Computed values

According to hybrid DFT (HSE06), a substitutional manganese impurity at the iridium site (Mn_Ir) (next to 6 Al, 2 Ir and 3 Ta) in TaIrAl (P-62m, #189) (1 of 9 replaced) has a density of states within about 0.4 eV of the Fermi energy of 0.251 states/eV per atom.

At the DFT (PBEsol) level, a neutral indium monovacancy (V_In) (site 3 of 3) in Au4In7Bi (P-43m, #215) (supercell size: 24 atoms) shows a density of states within about 0.4 eV of the Fermi energy of 0.354 states/eV per atom.

At the AM05 level, CoGa2 (P4/mmm, #123) shows a density of states within about 0.4 eV of the Fermi energy of 0.523 states/eV per atom.

According to DFT (r2SCAN), a substitutional hafnium impurity at the calcium site (Hf_Ca) in CaPtAl2 (R3m, #160) (1 of 8 replaced) has a density of states within about 0.4 eV of the Fermi energy of 0.390 states/eV per atom.

At the DFT (r2SCAN) level, neutral iridium on the titanium site (Ir_Ti) in LaTi2Ir2 (I4/mmm, #139) (supercell size: 25 atoms) shows a density of states within about 0.4 eV of the Fermi energy of 0.795 states/eV per atom.

At the DFT (LDA) level, a neutral selenium monovacancy (V_Se) (site 2 of 2) in Nb2WSe2Te4 (P3m1, #156) (supercell size: 36 atoms) shows a density of states within about 0.4 eV of the Fermi energy of 0.733 states/eV per atom.

At the DFT (LDA) level, a substitutional titanium impurity at the tin site (Ti_Sn) in A15 V3Sn (x_Ti = 12.5%) shows a density of states within about 0.4 eV of the Fermi energy of 1.272 states/eV per atom.

According to DFT (PBEsol), a neutral cadmium monovacancy (V_Cd) (site 2 of 2) in CaCd3O4 (P4/mmm, #123) (supercell size: 32 atoms) has a density of states within about 0.4 eV of the Fermi energy of 0.428 states/eV per atom.

At the r²SCAN+D3(BJ)-ATM level, a neutral hafnium monovacancy (V_Hf) (site 3 of 3) in Hf3Zr2CN4 (R3m, #160) (supercell size: 30 atoms) shows a density of states within about 0.4 eV of the Fermi energy of 0.208 states/eV per atom.

At the DFT (LDA) level, a neutral sulfur monovacancy (V_S) (next to 3 Nb) in PtNb2S4Se2 (C2/m, #12) (supercell size: 27 atoms) shows a density of states within about 0.4 eV of the Fermi energy of 0.284 states/eV per atom.

At the DFT (PBEsol) level, La substituting for Sc in ScNbC2 (P63/mmc) (1 in 8) shows a density of states within about 0.4 eV of the Fermi energy of 0.288 states/eV per atom.

According to hybrid DFT (HSE06), a substitutional antimony impurity at the germanium site (Sb_Ge) in Ti4Co7Ge6 (Im-3m, #229) (x_Sb = 16.7%) has a density of states within about 0.4 eV of the Fermi energy of 0.580 states/eV per atom.

At the DFT (LDA) level, a substitutional selenium impurity at the tellurium site (Se_Te) (site 3 of 6) in Sc2Ge3Te6 (Cm, #8) (1 of 18 replaced) shows a density of states within about 0.4 eV of the Fermi energy of 0.223 states/eV per atom.

According to TM, a neutral In vacancy (12-fold site) in YbCoIn5 (P4/mmm) (28-atom cell) (remark: doubtful) has a density of states within about 0.4 eV of the Fermi energy of 0.569 states/eV per atom.

At the BEEF-vdW level, RuO2 (P42/mnm, #136) shows a density of states within about 0.4 eV of the Fermi energy of 0.705 states/eV per atom.

According to optB88-vdW, Ni substituting for Rh in SrRh2O6 (P-31m) (1 in 6) has a density of states within about 0.4 eV of the Fermi energy of 0.685 states/eV per atom, a spin polarization P close to the Fermi level of -4.52 %, a total magnetization of the cell of 3.272 Bohr magnetons and a max. atomic spin moment m_s of 0.531 Bohr magnetons.

According to optB88-vdW, Pt2PdGe (Fmmm, #69) has a density of states within about 0.4 eV of the Fermi energy of 0.360 states/eV per atom.

At the DFT (PBEsol) level, Hf3GaN (Cmcm, #63) shows a density of states within about 0.4 eV of the Fermi energy of 0.504 states/eV per atom.

According to HSE12s, a neutral lanthanum interstitial (La_i) in LaY4 (R-3m, #166) (supercell size: 35 atoms) has a density of states within about 0.4 eV of the Fermi energy of 1.315 states/eV per atom.

According to DFT (PBEsol), a neutral Al vacancy (site 1 of 2) in dhcp Al (P63/mmc) (36-atom cell) has a density of states within about 0.4 eV of the Fermi energy of 0.384 states/eV per atom.

At the DFT (PBEsol) level, a neutral calcium monovacancy (V_Ca) in CaAg5 (F-43m, #216) (supercell size: 24 atoms) (remark: doubtful) shows a density of states within about 0.4 eV of the Fermi energy of 0.304 states/eV per atom.

At the rev-vdW-DF2 level, a substitutional hafnium impurity at the niobium site (Hf_Nb) (14-fold site) in Ti2Nb5Mo (I4/mmm, #139) (1 of 20 replaced) shows a density of states within about 0.4 eV of the Fermi energy of 1.462 states/eV per atom.

According to DFT (LDA), a substitutional silicon impurity at the nitrogen site (Si_N) (6-fold site) in ZnWN2 (P63mc, #186) (x_Si = 25%) has a density of states within about 0.4 eV of the Fermi energy of 0.349 states/eV per atom.

According to DFT (r2SCAN), Zr3SiC (Cmcm) has a density of states within about 0.4 eV of the Fermi energy of 0.575 states/eV per atom.